Computed values

Calculations on an O atom (in a molecule with no bond to the surface; bonded to H and C; donating an H bond to O) of intact adsorbed acetic acid on α-quartz SiO2(0001) with a geminal silanol density of 9.7 nm⁻² (adsorbate coverage of 0.70 per nm²) with PBEsol ΔSCF on r2SCAN+rVV10 geometries (remark: its lab check passed, but had no case like this) yield a BE(O 1s) relative to E_vac of the surface prior to adsorption (single-line experimental calibration) of 539.81 eV and an O 1s binding energy shift relative to the substrate peak of 1.83 eV.
With r2SCAN ΔSCF on r2SCAN+rVV10 geometries, we obtain for a surface O atom (bonded to Hf, and to Nb of the adsorbate; accepting an H bond from O; level with the adsorbate-free surface's top heavy atom) beside intact adsorbed NbCl5 on non-crystalline HfO2 carrying 6.7 OH per nm² of surface (adsorbate coverage of 0.84 per nm²) (remark: its lab check passed, but had no case like this; one small patch, and a learned potential made the glass; a bond of the surface opens) a BE(O 1s) relative to E_vac of the surface prior to adsorption (single-line experimental calibration) of 535.06 eV, an O 1s binding energy shift relative to the substrate peak of 0.71 eV, an O 1s CLS in the initial-state approximation, relative to the substrate peak of 0.79 eV and an O 1s final-state shift vs. the substrate line of -0.08 eV.
Calculations on a surface O atom (bonded to H and 2 Al, and to Hf of the adsorbate; donating 2 H bonds to O; level with the adsorbate-free surface's top heavy atom; one of 2 alike) beside the adsorbed product of the step O-H* + Hf(NEtMe)4 → O-Hf(NEtMe)3* + HNEtMe on hydroxylated alpha-phase Al2O3 (0001) with 15.3 × 10¹⁴ bridging OH groups per cm² (adsorbate coverage of 0.73 per nm²) with r2SCAN ΔSCF on r2SCAN+rVV10 geometries (remark: its lab check passed, but had no case like this; the product may have lower forms) yield a BE(O 1s) relative to E_vac of the surface prior to adsorption (single-line experimental calibration) of 535.71 eV, an O 1s binding energy shift relative to the substrate peak of 1.47 eV, an O 1s CLS in the initial-state approximation, relative to the substrate peak of 1.06 eV and an O 1s final-state shift vs. the substrate line of 0.41 eV.
Calculations on an O atom (in C2H7O3Sn; bonded to C and Sn, and to Zn of the surface) of the adsorbed product of the step O-Sn(OMe)3* + H2O → O-Sn(OH)(OMe)2* + MeOH (earlier: Sn(OMe)4 monomer binds at O-H and loses OMe as MeOH) on hydroxylated wurtzite ZnO(0001), with 5.6 bridging OH per nm² (coverage 0.92 per nm²) with HSE06 ΔSCF on r2SCAN+rVV10 geometries (remark: its lab check passed, but had no case like this; the slab has an unscreened polarization field; the slab's own field lowers the top's lines by roughly 0.2 eV against the substrate's; the product may have lower forms) yield a BE(O 1s) relative to E_vac of the surface prior to adsorption (single-line experimental calibration) of 534.88 eV and an O 1s binding energy shift relative to the substrate peak of 1.77 eV.
Calculations on a surface O atom (bonded to Ti; accepting an H bond from N, accepting an H bond from O; 0.2 Å below the adsorbate-free surface's top heavy atom) beside reacted NEt3 (turned into C6H16N (with H from the slab, with no bond to the surface)) on hydroxylated (001) face of anatase-phase TiO2 bearing 4.7 terminal OH groups per square nanometer (adsorbate coverage of 0.78 per nm²) with HSE06 ΔSCF on r2SCAN+rVV10 geometries (remark: the real surface's full reconstruction is left out; other products may be lower) yield a BE(O 1s) relative to E_vac of the surface prior to adsorption (single-line experimental calibration) of 535.23 eV and an O 1s binding energy shift relative to the substrate peak of -0.52 eV.